DFT-PBEsol gives w-AlN:In with In at 16.7% of cation sites ((0001) film at +1% biaxial strain, one quasi-random Al40In8N48 cell, single domain) (remark: not checked against measurements) a piezoelectric constant e33 of 1.58 C/m², a piezoelectric constant e31 of -0.56 C/m², a piezoelectric constant e15 of -0.31 C/m² and a substrate-clamped piezoelectric coefficient (e31,f) of -1.07 C/m².
DFT-PBEsol predicts that w-AlN:Lu with Lu at 16.7% of cation sites ((0001) film at -1% biaxial strain, one quasi-random Al40Lu8N48 cell, single domain) (remark: not checked against measurements) has a piezoelectric constant e33 of 1.66 C/m², a piezoelectric constant e31 of -0.74 C/m², a piezoelectric constant e15 of -0.41 C/m² and a substrate-clamped piezoelectric coefficient (e31,f) of -1.45 C/m².
DFT-PBEsol gives Y-doped wurtzite AlN with Y on 16.7% of cation sites, confined to alternate (0001) planes (stress-free, Al40Y8N48 cell, single domain) (remark: not checked against measurements) a piezoelectric constant e33 of 1.69 C/m², a piezoelectric constant e31 of -0.61 C/m², a piezoelectric constant e15 of -0.42 C/m² and a substrate-clamped piezoelectric coefficient (e31,f) of -1.32 C/m².
DFT-HSE06 gives Mo-substituted orthorhombic Pca2_1 ZrO2 (Mo on 6.25% of cation sites) compensated by vacancies on 3.12% of cation sites (stress-free, one quasi-random Zr29Mo2O64 cell, single domain, axis 1 the long one and 3 along the polarization as counted from fluorite) (remark: not checked against measurements) a piezoelectric constant e33 of -1.86 C/m², a piezoelectric constant e31 of -3.20 C/m², a piezoelectric constant e32 of -2.44 C/m², a piezoelectric constant e15 of -0.60 C/m² and a piezoelectric constant e24 of 0.38 C/m².
DFT (LDA) gives Pca2₁ HfO2 with Ce on 12.5% of the cation sites, clustered on neighbouring sites (stress-free, Hf28Ce4O64 cell, single domain, axis 1 the long one and 3 along the polarization as counted from fluorite) (remark: not checked against measurements) a piezoelectric constant e33 of -1.60 C/m², a piezoelectric constant e31 of -1.07 C/m², a piezoelectric constant e32 of -1.29 C/m², a piezoelectric constant e15 of -0.07 C/m² and a piezoelectric constant e24 of 0.71 C/m².
DFT (LDA) gives magnesium- and titanium-codoped wurtzite GaN, with 16.7% and 16.7% of cation sites occupied, respectively ((0001) film at -2% biaxial strain, one quasi-random Ga32Mg8Ti8N48 cell, single domain) (remark: not checked against measurements) a piezoelectric constant e33 of 0.80 C/m², a piezoelectric constant e31 of -0.62 C/m², a piezoelectric constant e15 of -0.37 C/m² and a substrate-clamped piezoelectric coefficient (e31,f) of -0.91 C/m².
DFT-r2SCAN predicts that wurtzite-type Al0.75Sc0.25N with charge-balanced vacancy concentrations of 4.17% on the cation sublattice and 4.17% on the N sublattice (stress-free, one quasi-random Al34Sc12N46 cell, single domain) has a piezoelectric constant e33 of 2.76 C/m², a piezoelectric constant e31 of -0.56 C/m², a piezoelectric constant e15 of -0.17 C/m² and a substrate-clamped piezoelectric coefficient (e31,f) of -2.27 C/m².
DFT-r2SCAN gives zinc- and hafnium-codoped wurtzite AlN, with 16.7% and 16.7% of cation sites occupied, respectively ((0001) film at -1% biaxial strain, one quasi-random Al32Zn8Hf8N48 cell, single domain) (remark: not checked against measurements) a piezoelectric constant e33 of 1.77 C/m², a piezoelectric constant e31 of -0.68 C/m², a piezoelectric constant e15 of -0.36 C/m² and a substrate-clamped piezoelectric coefficient (e31,f) of -1.43 C/m².
DFT-r2SCAN predicts that ZnO (wurtzite), La content 4.17% of cation sites, compensating cation vacancies 2.08% of cation sites (stress-free, one quasi-random Zn45La2O48 cell, single domain) (remark: not checked against measurements) has a piezoelectric constant e33 of 1.40 C/m², a piezoelectric constant e31 of -0.50 C/m², a piezoelectric constant e15 of -0.42 C/m² and a substrate-clamped piezoelectric coefficient (e31,f) of -1.19 C/m².
DFT-r2SCAN gives wurtzite AlN with Li on 8.33% of the cation sites and Ti on 16.7% of the cation sites (stress-free, one quasi-random Al36Ti8Li4N48 cell, single domain) (remark: not checked against measurements) a piezoelectric constant e33 of 1.89 C/m², a piezoelectric constant e31 of -0.50 C/m², a piezoelectric constant e15 of -0.20 C/m² and a substrate-clamped piezoelectric coefficient (e31,f) of -1.31 C/m².
DFT (LDA) predicts that strontium- and germanium-codoped wurtzite GaN, with 16.7% and 16.7% of cation sites occupied, respectively (stress-free, one quasi-random Ga32Sr8Ge8N48 cell, single domain) (remark: not checked against measurements; linear only in small strains; functionals disagree widely) has a piezoelectric constant e33 of 0.37 C/m².
DFT-HSE06 predicts that wurtzite AlN with Sc on 50% of the cation sites, with the dopants filling whole columns along c (stress-free, Al24Sc24N48 cell, single domain) (remark: functionals disagree widely) has a piezoelectric constant e33 of 3.54 C/m².
DFT (LDA) gives w-Al0.75Sc0.25N:Lu with Lu at 8.33% of cation sites (stress-free, one quasi-random Al32Sc12Lu4N48 cell, single domain) (remark: not checked against measurements) a piezoelectric constant e33 of 2.68 C/m², a piezoelectric constant e31 of -0.80 C/m², a piezoelectric constant e15 of -0.28 C/m² and a substrate-clamped piezoelectric coefficient (e31,f) of -2.60 C/m².
DFT-HSE06 predicts that polar orthorhombic (Pca21) ZrO2 with Ga on 12.5% of the cation sites and F on 6.25% of the anion sites (stress-free, one quasi-random Zr28Ga4O60F4 cell, single domain, axis 1 the long one and 3 along the polarization as counted from fluorite) (remark: not checked against measurements; functionals disagree widely) has a piezoelectric constant e33 of -0.89 C/m².
DFT (LDA) gives calcium- and zirconium-codoped wurtzite AlN, with 8.33% and 8.33% of cation sites occupied, respectively (stress-free, one quasi-random Al40Ca4Zr4N48 cell, single domain) (remark: not checked against measurements) a piezoelectric constant e33 of 1.93 C/m², a piezoelectric constant e31 of -0.72 C/m², a piezoelectric constant e15 of -0.40 C/m² and a substrate-clamped piezoelectric coefficient (e31,f) of -1.59 C/m².
DFT-PBEsol gives the polar Pca2₁ phase of ZrO2 with 6.25 cat.% Ga and compensating vacancies on 1.56% of O sites ((111) film at +2% biaxial strain, one quasi-random Zr30Ga2O63 cell, single domain, axis 1 the long one and 3 along the polarization as counted from fluorite) (remark: not checked against measurements) a piezoelectric constant e33 of -1.48 C/m², a piezoelectric constant e31 of -2.34 C/m², a piezoelectric constant e32 of -2.67 C/m², a piezoelectric constant e15 of -0.30 C/m² and a piezoelectric constant e24 of 1.08 C/m².
DFT-HSE06 predicts that w-AlN:Sc with Sc at 41.7% of cation sites (stress-free, one quasi-random Al28Sc20N48 cell, single domain) (remark: functionals disagree widely) has a piezoelectric constant e33 of 2.86 C/m².
r2SCAN+rVV10 predicts that the polar Pca2₁ phase of Hf0.5Zr0.5O2 with 12.5 cat.% Bi and compensating vacancies on 3.12% of O sites (stress-free, one quasi-random Hf14Zr14Bi4O62 cell, single domain, axis 1 the long one and 3 along the polarization as counted from fluorite) (remark: not checked against measurements) has a piezoelectric constant e33 of -1.68 C/m², a piezoelectric constant e31 of -1.80 C/m², a piezoelectric constant e32 of -1.82 C/m², a piezoelectric constant e15 of -0.45 C/m² and a piezoelectric constant e24 of 0.65 C/m².
DFT (LDA) predicts that w-GaN:Lu with Lu at 8.33% of cation sites ((0001) film at +1% biaxial strain, one quasi-random Ga44Lu4N48 cell, single domain) (remark: not checked against measurements) has a piezoelectric constant e33 of 1.24 C/m², a piezoelectric constant e31 of -0.43 C/m², a piezoelectric constant e15 of -0.26 C/m² and a substrate-clamped piezoelectric coefficient (e31,f) of -0.84 C/m².
DFT (LDA) gives wurtzite GaN with Sr on 12.5% of the cation sites and Ti on 12.5% of the cation sites (stress-free, one quasi-random Ga36Sr6Ti6N48 cell, single domain) (remark: not checked against measurements) a piezoelectric constant e33 of 0.95 C/m², a piezoelectric constant e31 of -0.33 C/m², a piezoelectric constant e15 of -0.31 C/m² and a substrate-clamped piezoelectric coefficient (e31,f) of -0.69 C/m².
r2SCAN+rVV10 predicts that polar orthorhombic (Pca21) Hf0.5Zr0.5O2 with Al on 3.12% of the cation sites and F on 1.56% of the anion sites (stress-free, one quasi-random Zr16Hf15AlO63F cell, single domain, axis 1 the long one and 3 along the polarization as counted from fluorite) (remark: not checked against measurements) has a piezoelectric constant e33 of -1.52 C/m², a piezoelectric constant e31 of -1.83 C/m², a piezoelectric constant e32 of -1.71 C/m², a piezoelectric constant e15 of -0.32 C/m² and a piezoelectric constant e24 of 0.65 C/m².
DFT-r2SCAN gives w-AlN:Ga with Ga at 33.3% of cation sites (stress-free, one quasi-random Al32Ga16N48 cell, single domain) (remark: not checked against measurements) a piezoelectric constant e33 of 1.15 C/m², a piezoelectric constant e31 of -0.51 C/m², a piezoelectric constant e15 of -0.31 C/m² and a substrate-clamped piezoelectric coefficient (e31,f) of -0.80 C/m².
DFT-HSE06 gives Mg-doped wurtzite AlN with 18.8% cation substitution and compensating N vacancies on 6.25% of N sites (stress-free, one quasi-random Al39Mg9N45 cell, single domain) (remark: not checked against measurements) a piezoelectric constant e33 of 1.86 C/m², a piezoelectric constant e31 of -0.55 C/m², a piezoelectric constant e15 of -0.32 C/m² and a substrate-clamped piezoelectric coefficient (e31,f) of -1.33 C/m².
DFT (LDA) predicts that wurtzite GaN doped with 41.7% Sc on the cation sites, with the dopants aligned in continuous columns along the c axis (stress-free, Ga28Sc20N48 cell, single domain) (remark: not checked against measurements) has a piezoelectric constant e33 of 2.05 C/m², a piezoelectric constant e31 of -0.59 C/m², a piezoelectric constant e15 of -0.27 C/m² and a substrate-clamped piezoelectric coefficient (e31,f) of -1.86 C/m².
DFT-r2SCAN gives the polar Pca2₁ phase of Hf0.5Zr0.5O2 with 6.25 cat.% Sc and compensating vacancies on 1.56% of O sites ((111) film at +3% biaxial strain, one quasi-random Hf15Zr15Sc2O63 cell, single domain, axis 1 the long one and 3 along the polarization as counted from fluorite) (remark: not checked against measurements) a piezoelectric constant e33 of -2.30 C/m², a piezoelectric constant e31 of -4.74 C/m², a piezoelectric constant e32 of -3.09 C/m², a piezoelectric constant e15 of -0.55 C/m² and a piezoelectric constant e24 of 0.76 C/m².
r2SCAN+rVV10 predicts that w-Al0.67Sc0.33N:Lu with Lu at 16.7% of cation sites (stress-free, one quasi-random Al24Sc16Lu8N48 cell, single domain) (remark: not checked against measurements) has a piezoelectric constant e33 of 3.15 C/m², a piezoelectric constant e31 of -0.85 C/m², a piezoelectric constant e15 of -0.18 C/m² and a substrate-clamped piezoelectric coefficient (e31,f) of -3.59 C/m².
DFT (LDA) predicts that polar orthorhombic (Pca21) HfO2 with Y on 6.25% of the cation sites and compensating vacancies on 1.56% of the O sites ((001) film at -3% biaxial strain, one quasi-random Hf30Y2O63 cell, single domain, axis 1 the long one and 3 along the polarization as counted from fluorite) (remark: not checked against measurements; functionals disagree widely) has a piezoelectric constant e33 of -0.69 C/m².
DFT-PBEsol predicts that w-AlN:Sc with Sc at 41.7% of cation sites ((0001) film at -2% biaxial strain, one quasi-random Al28Sc20N48 cell, single domain) (remark: not checked against measurements) has a piezoelectric constant e33 of 2.18 C/m², a piezoelectric constant e31 of -0.79 C/m², a piezoelectric constant e15 of -0.34 C/m² and a substrate-clamped piezoelectric coefficient (e31,f) of -2.28 C/m².
DFT-PBEsol gives ferroelectric Pca21-phase Hf0.75Zr0.25O2 with uncompensated V_O (4.69% of O sites) (stress-free, one quasi-random Hf24Zr8O61 cell, single domain, axis 1 the long one and 3 along the polarization as counted from fluorite) (remark: not checked against measurements) a piezoelectric constant e33 of -1.67 C/m², a piezoelectric constant e31 of -1.23 C/m², a piezoelectric constant e32 of -1.39 C/m², a piezoelectric constant e15 of -0.17 C/m² and a piezoelectric constant e24 of 0.68 C/m².
DFT (LDA) predicts that w-GaN:Y with Y at 16.7% of cation sites ((0001) film at -3% biaxial strain, one quasi-random Ga40Y8N48 cell, single domain) (remark: not checked against measurements) has a piezoelectric constant e33 of 0.71 C/m², a piezoelectric constant e31 of -0.75 C/m², a piezoelectric constant e15 of -0.60 C/m² and a substrate-clamped piezoelectric coefficient (e31,f) of -1.02 C/m².
DFT-HSE06 gives Y,Ce-codoped polar orthorhombic (Pca2_1) Hf0.5Zr0.5O2 with Y on 12.5% and Ce on 6.25% of the cation sites and compensating vacancies on 3.12% of the O sites (stress-free, one quasi-random Hf13Zr13Y4Ce2O62 cell, single domain, axis 1 the long one and 3 along the polarization as counted from fluorite) (remark: not checked against measurements; the polar phase is strongly distorted; a more distorted form of the stress-free polar phase is lower; functionals disagree widely) a piezoelectric constant e33 of -0.22 C/m².
DFT-PBEsol predicts that polar orthorhombic (Pca21) ZrO2 with Y on 6.25% of the cation sites and Ta on 6.25% of the cation sites ((001) film at 0% biaxial strain, one quasi-random Zr28Y2Ta2O64 cell, single domain, axis 1 the long one and 3 along the polarization as counted from fluorite) (remark: not checked against measurements) has a piezoelectric constant e33 of -1.57 C/m², a piezoelectric constant e31 of -1.62 C/m², a piezoelectric constant e32 of -1.74 C/m², a piezoelectric constant e15 of -0.25 C/m² and a piezoelectric constant e24 of 0.80 C/m².